When the complex formed by Ti on the Hf site and a Li interstitial in monoclinic hafnium oxide (charge -1, spin 1, about C1 symmetry, nucleus: Hf with 7 O at 2.06 to 2.25 Å, 3.53 Å from the atom with the most spin) is calculated with r2SCAN on HSE06 geometries, the net spin within the atom's Voronoi cell is 0.006 electrons. We ran HSE06 on the complex formed by Ge at a substitutional site and a Cu interstitial in silicon (Si) (charge 0, spin 1/2, about C2v symmetry, nucleus: Cu with 9 Si at 2.42 to 2.76 Å and 1 Ge at 2.79 Å, part of the defect and with the most spin) (remark: probably depends on the cell's size) and found that its net spin within the atom's Voronoi cell is 0.104 electrons, its atomic s spin population ρs (PAW sphere) is 0.053 electrons, its p-projected spin magnetization within the atom's PAW sphere is 0.002 electrons and its integrated d spin density inside the atomic PAW sphere is -0.008 electrons. When Ag on the Si site in 3C-silicon carbide in F-43m, cubic (3C polytype, charge -2, spin 1/2, about C3v symmetry, nucleus: C with 4 Si at 1.87 to 1.90 Å, 6.4 Å from the atom with the most spin, mean of 3 alike) is calculated with r2SCAN on HSE06 geometries, the net spin within the atom's Voronoi cell is 0.014 electrons. We ran PBEsol on HSE06 geometries on Mn on the Sn site in rutile tin dioxide (charge +1, spin 2, about C2v symmetry, nucleus: Mn with 6 O at 1.85 to 2.05 Å, part of the defect and with the most spin) and found that its net spin within the atom's Voronoi cell is 2.711 electrons. We ran HSE06 on Rh on the Hf site in ordered Hf0.5Zr0.5O2 in Pc, monoclinic (polar orthorhombic phase, Hf and Zr in alternate (001) planes, charge +1, spin 1, about C1 symmetry, nucleus: Rh with 6 O at 1.80 to 2.07 Å, part of the defect and with the most spin) and found that its net spin within the atom's Voronoi cell is 1.090 electrons, its atomic s spin population ρs (PAW sphere) is 0.003 electrons, its p-projected spin magnetization within the atom's PAW sphere is 0.002 electrons, its integrated d spin density inside the atomic PAW sphere is 1.073 electrons and its f-orbital spin population in the atom's PAW sphere is 0.002 electrons. When Sb on Hf's site in HfSiO4 in I41/amd (charge 0, spin 1/2, about D2d symmetry, nucleus: Si with 4 O at 1.62 Å, 3.01 Å from the atom with the most spin, mean of 2 alike) is calculated with HSE06 (remark: this charge is never the stable one), the net spin within the atom's Voronoi cell is 0.004 electrons and the integrated d spin density inside the atomic PAW sphere is 0.004 electrons. We ran PBEsol on HSE06 geometries on the complex formed by Ca on the Y site and Hf on the Y site in cubic yttrium oxide in Ia-3, cubic (charge -1, spin 1/2, on the Y site with 6 O at a mean 2.28 Å and the Y site with 6 O at a mean 2.28 Å, about C1 symmetry, nucleus: Y with 6 O at 2.24 to 2.38 Å, 3.79 Å from the atom with the most spin) and found that its net spin within the atom's Voronoi cell is 0.118 electrons. When Cd on the Si site in beta-silicon nitride (charge 0, spin 1, about Cs symmetry, nucleus: Si with 4 N at 1.71 to 1.73 Å, 1.73 Å from the atom with the most spin, mean of 3 alike) is calculated with PBEsol on HSE06 geometries, the net spin within the atom's Voronoi cell is 0.003 electrons. When the complex formed by C on the O site and Ti on the Zr site in m-zirconia (charge -1, spin 1/2, on the O site with 4 Zr at a mean 2.21 Å, about C1 symmetry, nucleus: Zr with 6 O at 2.04 to 2.32 Å and 1 C at 2.26 Å, 2.26 Å from the atom with the most spin) is calculated with r2SCAN on HSE06 geometries (remark: this charge is never the stable one), the net spin within the atom's Voronoi cell is 0.026 electrons. When Hg on the Si site in zinc-blende Si0.5Ge0.5 (an ordered alloy, charge -1, spin 1/2, about Cs symmetry, nucleus: Si with 4 Ge at 2.39 to 2.41 Å, 6.15 Å from the atom with the most spin, mean of 2 alike) is calculated with PBEsol on HSE06 geometries (remark: sensitive to the k-mesh), the net spin within the atom's Voronoi cell is 0.027 electrons.